Computed values

crystal  symmetry  case  method  remark  result
FeCo2S4  I41/amd  Cu substituting for Fe, 1 in 4  DFT (r2SCAN)  -  a-axis lattice constant 6.584 Å; c 9.333 Å; mean distance between the dopant and its 4 nearest neighbours 2.231 Å; volumetric strain based on volume per atom 1.583 %
Sn3Ge3Si4  Imm2  -  DFT (r2SCAN)  -  a-axis lattice constant 4.117 Å; b 4.125 Å; c 29.40 Å; D_calc 4.566 g cm⁻³; ⟨d_NN⟩ 2.484 Å; mean Ge–neighbor distance (4 nearest neighbors) 2.530 Å
Y2CdGe2  P4/mbm  Sn substituting for Ge, 1 in 12  DFT (r2SCAN)  -  a-axis lattice constant 7.340 Å; c 4.214 Å; average nearest-neighbor distance at the doped site 2.631 Å; volumetric strain based on volume per atom 1.516 %
Y3GaN  Pm-3m  -  DFT (r2SCAN)  -  a-axis lattice constant 4.736 Å
C38-type MnAlGe  -  substitutional Cu impurity at the Mn site, 1 of 8 replaced  DFT (r2SCAN)  -  a-axis lattice constant 3.898 Å; c 5.957 Å; mean distance between the dopant and its 12 nearest neighbours 2.660 Å; volumetric strain based on volume per atom 1.699 %
stannite Cu2HgSnSe4  -  substitutional I impurity at the Se site, 1 of 16 replaced  DFT (r2SCAN)  -  a-axis lattice constant 5.906 Å; c 11.62 Å; mean distance between the dopant and its 4 nearest neighbours 2.878 Å; volumetric strain based on volume per atom 2.602 %
Ba2HfS4  P2_1/m  -  hybrid DFT (HSE06)  -  a-axis lattice constant 7.272 Å; b 7.079 Å; c 8.835 Å
Pd6SiSb2  P31m  Bi substituting for Sb, 1 in 12  DFT (r2SCAN)  -  a-axis lattice constant 6.989 Å; c 3.514 Å; mean distance between the dopant and its 9 nearest neighbours 2.863 Å; volumetric strain based on volume per atom 0.467 %
HfPd  Cmcm  substitutional Ag impurity at the Pd site, 1 of 12 replaced  DFT (r2SCAN)  -  a-axis lattice constant 3.297 Å; b 10.34 Å; c 4.364 Å; mean distance between the dopant and its 9 nearest neighbours 2.868 Å; volumetric strain based on volume per atom 0.560 %
HgTe  F-43m  Ca substituting for Hg, 1 in 16  DFT (r2SCAN)  -  a-axis lattice constant 6.608 Å; mean distance between the dopant and its 4 nearest neighbours 3.039 Å; volumetric strain based on volume per atom 1.528 %
FeZrF6  Fm-3m  Ti substituting for Zr, 1 in 4  DFT (r2SCAN)  -  a-axis lattice constant 8.035 Å; mean distance between the dopant and its 6 nearest neighbours 1.930 Å; volumetric strain based on volume per atom -2.698 %
Mg2AuIn  P4/mmm  substitutional Pb impurity at the In site, 1 of 8 replaced  DFT (r2SCAN)  doubtful: the k-mesh, or the interpolation on it, may be too coarse  a-axis lattice constant 3.327 Å; c 7.302 Å